crystal	case	method	remark	result
H-terminated Si0.5Ge0.5(100)-(2×1), one H per dimer atom, with Cl replacing H at 1.6 nm⁻²	recoil ejection of SiCl from the surface, kick along the outward normal to the group SiCl as a whole, which has 3 Si-Ge bonds to the surface and whose Si lies 1.94 Å below the highest atom, 1.22 nm² cell at 0 K, one trajectory after a recoil of 8.05 eV	r2SCAN molecular dynamics	-	maximum displacement magnitude among slab atoms when the SiCl has just cleared the surface 1.12 Å
clean Ge(100)-p(2×2) buckled-dimer surface after addition of 9.4 Cl atoms per nm²	recoil ejection of GeCl3 from the surface, kick along the outward normal to the group GeCl3 as a whole, which has 1 Ge-Ge bond to the surface and whose Ge lies 1.39 Å below the highest atom, 1.28 nm² cell at 0 K, one trajectory after a recoil of 2.729 eV	r2SCAN molecular dynamics	may be off, as the trajectory didn't conserve energy well	maximum displacement magnitude among slab atoms when the GeCl3 has just cleared the surface 0.62 Å
GaN(10-10) with one OH on each top Ga and one H on each top N	recoil ejection of Ga(OH) from the surface, kick along the outward normal to the group Ga(OH) as a whole, which has 3 Ga-N bonds to the surface and whose Ga lies 2.15 Å below the highest atom, 0.99 nm² cell at 0 K, one trajectory after a recoil of 12.06 eV	r2SCAN molecular dynamics	-	maximum displacement magnitude among slab atoms when the Ga(OH) has just cleared the surface 1.44 Å
initially clean Mo(110) with 7.2 Cl atoms added per nm²	recoil ejection of MoCl2 from the surface, kick along the outward normal to the group MoCl2 as a whole with ligands that it shared with its neighbours, which has 10 Mo-Mo and 4 Cl-Mo bonds to the surface and whose Mo lies 1.90 Å below the highest atom, 0.84 nm² cell at 0 K, one trajectory after a recoil of 9.827 eV	r2SCAN molecular dynamics	-	maximum displacement magnitude among slab atoms when the MoCl2 has just cleared the surface 0.25 Å